ZrSi<sub>2</sub> in Cmcm, vacancy-assisted Ru migration, substitutional on the Zr site, bound to V_Zr, lattice parameters c < a < b; RPBE on r2SCAN geometries (remark: the same calculation in r2SCAN missed its lab check); activation energy of diffusion at a fixed vacancy concentration 3.31 eV
amorphous oxide of Ga and Zn in the atomic ratio 2:1, O atom (bonded to 2 Ga and 1 Zn at 1.88 to 1.94 Å), sample 6, generated by quenching, no defect introduced; DFT-r2SCAN (remark: such values missed their lab check; a learned potential made the glass); NQCC C_Q for ¹⁷O 6.23 MHz; η<sub>Q</sub> 0.35
clean AlN(10-10) surface, C atom (in C9H24HfN3; bonded to 3 H and N; C-N 1.47 Å) of reacted Hf(NEtMe)4 (split into C9H24HfN3 (on Al and N) and C3H8N (on Al)), coverage 0.59 × 10¹⁴ cm⁻²; r2SCAN ΔSCF on r2SCAN+rVV10 geometries (remark: its lab check passed, but had no case like this; other products may be lower); C 1s binding energy (referenced to the vacuum level of the adsorbate-free surface, calibrated to one measured line) 290.24 eV
ferroelectric orthorhombic HfO<sub>2</sub>, C<sub>O</sub>-Ta<sub>Hf</sub> pair, charge 0, spin 1/2, on the O site with 3 Hf at a mean 2.10 Å, about C1 symmetry, nucleus: O with 2 Hf at 2.05 to 2.16 Å and 1 Ta at 2.11 Å, 2.69 Å from the atom with the most spin; DD-PBE0 on HSE06 geometries (remark: this charge is never the stable one; the electron may be partly the host's own); ¹⁷O A<sub>iso</sub> -9.14 MHz; ¹⁷O anisotropic hfi parameter (A∥ − a)/2 -6.48 MHz; nuclear quadrupole coupling constant of ¹⁷O 2.28 MHz; Voronoi atomic spin population ρ 0.039 electrons
acetylacetone (enol) adsorbed on fluorinated bixbyite In2O3(111), with 10.1 F per nm², molecular adsorption, coverage 0.56 nm⁻²; RPBE-D3//r2SCAN+rVV10 (remark: not checked against measurements; one of several forms of this termination); binding energy to the surface (negative if bound) -0.86 eV
clean Si(001)-2×1, band of the symmetric C-H stretch of CH3 bonded to Si (one mode per cell) at the reacting site after the step SiH3CH3(g) → SiH2CH3* + H* (at the two atoms of one dimer (bare Si and bare Ge)), 2.4 nm² cell; r2SCAN+rVV10 (remark: not checked against measurements; the product may have lower forms); I<sub>IR</sub> per cell (E ⊥ surface) 0.0 km/mol
hydroxylated wurtzite ZnO(0001) (5.6 bridging OH/nm²), C atom (in C3H7O; bonded to H, O and 2 C) of reacted iPrOH (split into C3H7O (on Zn) and H (on O)), coverage 0.92 × 10¹⁴ cm⁻²; r2SCAN ΔSCF on r2SCAN+rVV10 geometries (remark: not checked against measurements; the slab has an unscreened polarization field; other products may be lower); shift in C 1s binding energy relative to the C with H, O and 2 C neighbours in gaseous iPrOH -2.65 eV; initial-state part of the C 1s shift (relative to C bonded to H, O and 2 C in gaseous iPrOH) -1.20 eV; final-state (screening) part of the C 1s shift (relative to C bonded to H, O and 2 C in gaseous iPrOH) -1.45 eV
a-InGaZnO (In:Ga:Zn = 1:4:1), O atom (bonded to 2 In and 1 Ga at 1.91 to 2.16 Å), sample 4, generated by quenching, no defect introduced; DFT-r2SCAN (remark: such values missed their lab check; a learned potential made the glass); NQCC C_Q for ¹⁷O 3.69 MHz; η<sub>Q</sub> 0.19
Mo<sub>3</sub>Si in Pm-3n, Ag hopping between interstitial positions; DFT-r2SCAN; Bader charge of Ag in the lowest-energy configuration -0.74 e; μ(Ag) in the lowest-energy state 0 μB; relaxation volume in the lowest-energy state 25.4 Å^3; closest Ag-Si contact in the lowest-energy structure 2.38 angstrom; closest Ag-Mo contact in the lowest-energy structure 2.74 angstrom
rearranged configuration of F- and NH-bearing amorphous Si<sub>3</sub>N<sub>4</sub>, one impact of a neutral 25 eV He atom, incident along the surface normal, on a trajectory passing 1.77 Å from the H atom 0.7 Å above the top and 1.30 Å from the N atom at the top, substrate at 0 K, depth measured down from the topmost host atom, negative above it; r2SCAN molecular dynamics (remark: one trajectory, not a mean; a learned potential made the glass); depth of the projectile at t = 0.4 fs -2.82 angstrom; depth of the projectile at t = 2.2 fs -2.17 angstrom; depth of the projectile at t = 4.1 fs -1.52 angstrom; depth of the projectile at t = 6 fs -0.87 angstrom; depth of the projectile at t = 8.1 fs -0.23 angstrom; depth of the projectile at t = 10.3 fs 0.39 angstrom
Al-doped antipolar orthorhombic Pbca ZrO<sub>2</sub> with 12.5% Al on the cation sites and 3.12% charge-compensating O vacancies on the O sites, lattice-matched to the polar phase's (111) plane under 0% biaxial strain, own minimum-energy orientation, cation disorder from a single Zr<sub>28</sub>Al<sub>4</sub>O<sub>62</sub> SQS; HSE06 on r2SCAN+rVV10 geometries (remark: not checked against measurements; the polar phase is strongly distorted); energy difference from the polar Pca2_1 film, E − E<sub>film</sub>(Pca2_1) 45.1 meV per formula unit
SiH<sub>3</sub>N(CH<sub>3</sub>)<sub>2</sub>(ads) → N(CH<sub>3</sub>)<sub>2</sub>(ads) + SiH<sub>3</sub>(ads) on Si-terminated TiSi<sub>2</sub>(111) (C54 phase) precovered with 10.3×10¹⁴ Cl atoms/cm², 1.36 nm² surface supercell; rev-vdW-DF2 (remark: the layer has a lower arrangement that the search missed; the barrier may be too high, as the path starts above the reactants' lowest state; the surface itself rearranges; counts from the reactant's rearranged layer; the top may be too high, as its layer is in a higher form than the reactant's; may include a further rebuilding of the surface; DFT didn't follow the whole path); nitrogen-silicon distance in the activated complex (bond being broken) 1.91 angstrom; abs(ν<sub>imag</sub>) at the TS, rigid slab 131 cm^-1; Q<sub>ads</sub>^TS (Bader, net) -0.09 e; zero-point vibrational energy correction to the forward reaction barrier 0.05 eV
gaseous NFBr2, name: dibromofluoroamine; G0W0@ωB97X-D3(BJ)//ωB97X-D3(BJ); electron binding energy of occupied level 1, numbered downward from the highest with degenerate levels taken together 10.6 eV; electron binding energy of occupied level 2, numbered downward from the highest with degenerate levels taken together 11.1 eV; electron binding energy of occupied level 3, numbered downward from the highest with degenerate levels taken together 11.5 eV; electron binding energy of occupied level 4, numbered downward from the highest with degenerate levels taken together 12.1 eV; electron binding energy of occupied level 5, numbered downward from the highest with degenerate levels taken together 13.4 eV; electron binding energy of occupied level 6, numbered downward from the highest with degenerate levels taken together 14.2 eV
bare (010) surface of NiSi (space group Pnma, b < a and b < c), O atom (bonded to C; O-C 1.19 Å; one of 2 alike) of intact adsorbed dicobalt hexacarbonyl tert-butylacetylene, coverage 0.44 × 10¹⁴ cm⁻²; r2SCAN+rVV10 (remark: the thin slab distorts; the surface is metastable, as it has a lower form; partly dissociated, with a bond stretched by over 18%; a bond of the surface opens); height along the surface normal, measured from the adsorbate-free slab's topmost heavy atom 2.7 angstrom
interstitial Si near the interface of Si4O5N2 on Si(001), interface 1, 0.3 Å into a-Si<sub>4</sub>O<sub>5</sub>N<sub>2</sub>, charge +2: bonded to 1 N + 3 Si, charge -2: bonded to 1 O + 2 Si; TASK (remark: one site in one model; one charge is only metastable; includes a wider rearrangement of the stack; the defect moves or rebonds away from this site; a charge may be bound only by the small cell; the same calculation in HSE06 missed its lab check); (-1/-2) charge transition level above the Si VBM 1.78 eV
bare Ta(110), reaction WCl4* → WCl3* + Cl* (further dissociation; following WCl5 → WCl4* + Cl*; the grafted W is bonded to four Ta of the surface), 1.23 nm² cell; r2SCAN+rVV10 (remark: not checked against measurements; other bonds change too; the starting surface has a lower form); reaction energy -1.66 eV
interstitial Zr impurity in hydrogenated silicon nitride dielectric (amorphous SiN:H, [H] = 20 at.%), charge +4, Fermi level at the gap centre, ⟨lowest-energy site⟩ averaged over the simulation cells; DFT-r2SCAN (remark: not checked against measurements; the glass is a bond-switching model); solution energy relative to bulk Zr 4.25 eV; solution energy relative to a free zirconium atom -1.42 eV
gas-phase reaction between Ta(CH<sub>3</sub>)<sub>3</sub>Cl<sub>2</sub> and atomic Cl yielding Ta(CH<sub>2</sub>)(CH<sub>3</sub>)<sub>2</sub>Cl<sub>2</sub> and HCl by abstraction; ωB97M-V//ωB97X-D3(BJ) (remark: this method missed its lab check on activation energies); doublet TS enthalpy relative to isolated reactants (T = 298 K) -17.8 kJ/mol
Fe_5 cluster on 1L-MoTe<sub>2</sub>, adsorbed without reacting with the surface; rev-vdW-DF2 (remark: the same calculation in r2SCAN+rVV10 missed its lab check; the flat form isn't level); relative energy of the upright or heaped isomer with respect to the flat-lying isomer -0.43 eV
SiH3SiH2SiH2 adsorbed on Si-terminated PtSi(011) (axes b < a < c) precovered with 3.8 CH2CHCH2 per nm², 1.58 nm² surface supercell; RPBE//rev-vdW-DF2 (remark: the same calculation in rev-vdW-DF2 missed its lab check on clean surfaces); E<sub>f</sub> (vs. SiH<sub>4</sub>(g), H<sub>2</sub>(g)) 0.51 eV; shift in adsorption energy vs. the clean surface (positive if weaker) 0.77 eV
a-SiO<sub>2</sub> surface with an areal OH density of 4.1 × 10¹⁴ cm⁻², reaction O-SiH2Me* + H2O → O-SiHMe(OH)* + H2 (co-reactant's ligand exchange; following O-H* + SiH3Me → O-SiH2Me* + H2; the grafted Si is bonded to one O of the surface), 1.45 nm² surface cell; transition-state theory on HSE06-D3(BJ)//r2SCAN+rVV10 with a ωB97M-V cluster correction (remark: r2SCAN+rVV10 missed its lab check on barriers; one patch of a glass that a learned potential made); log10 reaction rate (s⁻¹ per free site, from the gas, 1 Torr, 100 °C) -10.3; log10 reaction rate (s⁻¹ per free site, from the gas, 1 Torr, 200 °C) -8.1; log10 reaction rate (s⁻¹ per free site, from the gas, 1 Torr, 300 °C) -6.7; log10 reaction rate (s⁻¹ per free site, from the gas, 1 Torr, 400 °C) -5.6; log_10 k(100 °C) for barrier crossing by the adsorbed reactant (k in s⁻¹) -7.0; log_10 k(200 °C) for barrier crossing by the adsorbed reactant (k in s⁻¹) -3.3
reactant-side complex (gas-phase ligand exchange, RuF5 + Al(C2H5)3 → Ru(C2H5)F4 + Al(C2H5)2F), multiplicity = 4; ωB97X-D3(BJ); r(Al–F) for the bond made in the reaction 1.82 angstrom; Al–F Mayer BO (bond made in the reaction) 0.60
W in Pm-3n, A15 phase, pure shear stress on the (001) plane in the [110] direction; DFT-r2SCAN; change in volume when sheared to 1.4% strain 0.0 %; change in volume when sheared to 3.5% strain 0.0 %; change in volume when sheared to 7% strain 0.1 %; change in volume when sheared to 10.5% strain 0.3 %; change in volume when sheared to 14% strain 0.5 %; change in volume when sheared to 17.5% strain 0.8 %
polar orthorhombic (Pca21) HfO2 with Sr on 3.12% of the cation sites and Ta on 6.25% of the cation sites, stress-free, one quasi-random Hf29Ta2SrO64 cell; r2SCAN+rVV10; mean strain-clamped static permittivity, electronic plus ionic 21.8; ε<sub>aa</sub>(0) at fixed strain, a being the long axis 19.5; ε<sub>b</sub> at fixed strain (static) 24.0; clamped static relative permittivity along the polar axis c 21.9
near-interface V_O–F complex for SiO<sub>2</sub> on polar-face 4H-SiC, 5.0 Å into the a-SiO<sub>2</sub> from interface 1, (0001) Si face of 4H-SiC in contact with SiO<sub>2</sub>; HISS (remark: one site in one model; one charge is only metastable; the same calculation in HSE06 missed its lab check); E(0/-1) − E<sub>V</sub> in terms of the 4H-SiC valence band edge 3.78 eV
the reaction H2* + Cl* → HCl* + H* on Si-terminated IrSi(011) (axes b < a < c) precovered with 8.9 Cl per nm², 1.57 nm² cell; optB88-vdW//rev-vdW-DF2 (remark: not checked against measurements); energy of reaction with all species adsorbed separately -0.24 eV
reaction HI* → H* + I* on Ru(0001) precovered with 3.1 Me-amd per nm², 1.59 nm² cell, Me-amd: N,N'-dimethylacetamidinate; optB88-vdW//rev-vdW-DF2 (remark: the same calculation in rev-vdW-DF2 missed its lab check on clean surfaces' barriers; the saddle is mainly another motion than the bond's breaking); intrinsic activation energy of the surface step, from the adsorbed reactant 0.43 eV; reverse activation energy relative to the separately adsorbed products 2.61 eV
one Ne atom on free-standing monolayer 1H-MoS<sub>2</sub> with two S vacancies, one in each face and as close as they can be, activated complex for permeation; r2SCAN+rVV10 (remark: bonds of the sheet break open); distortion energy of the sheet 4.15 eV; net spin magnetic moment μ<sub>s</sub> 2 μB; largest antiparallel local magnetic moment (magnitude, within the PAW sphere) 1.12 μB; m<sub>max</sub> in the PAW sphere 1.50 μB
monoclinic (P21/c) ZrO2 with Nd on 6.25% of the cation sites and compensating vacancies on 1.56% of the O sites, clamped to the polar phase's (111) plane at +2% biaxial strain, in its own lowest orientation, one quasi-random Zr30Nd2O63 cell; DFT-PBEsol (remark: not checked against measurements); mean strain-clamped static permittivity, electronic plus ionic 22.5; clamped out-of-plane static dielectric constant, long axis tilted ~55° and 2-fold axis ~55° from the film normal, the normal lying within the obtuse angle 22.8; orientationally averaged ε<sub>∞</sub> 5.42; lowest principal static dielectric constant at constant strain 19.2; intermediate principal value of the clamped static dielectric tensor 23.4; maximum principal value of the clamped static dielectric tensor (constant strain) 24.9
amorphous SiOCN with 11% H (modelled as Si40O40N18C10H14), reaction Si-N + HBr → Si-Br + H-N of one molecule with one Si-N bond, at one 1.69 Å bond picked for a low transition state, with the attacked Si bonded to 2 O and 2 N, and the leaving N to 1 H and 2 Si at angles of 117° and 135° to the bond; PBE0-D3(BJ) on r2SCAN+rVV10 geometries (remark: the glass is a bond-switching model); calculated band gap at Γ of the host cell before the molecule is added 6.04 eV; calculated supercell band gap at Γ with the unreacted molecule nearby 6.03 eV
amorphous oxide of Ga and Zn in the atomic ratio 1:5, O atom (bonded to 4 Zn at 1.96 to 2.05 Å) (the higher in coupling of 2 such), sample 6, generated by quenching, no defect introduced; HSE06 on r2SCAN geometries (remark: such values missed their lab check; a learned potential made the glass); NQCC C_Q for ¹⁷O -2.07 MHz
amorphous Si4O5N2, reaction Si-N + H2 → Si-H + H-N of one molecule with one Si-N bond, at one 1.84 Å bond picked for a low transition state and for a low product, with the attacked Si bonded to 3 O and 1 N, and the leaving N to 3 Si at angles of 110° and 142° to the bond; r2SCAN+rVV10 (remark: not checked against measurements; a learned potential made the glass); pre-reactive complex energy relative to the separated reactants (free molecule and empty glass) 0.31 eV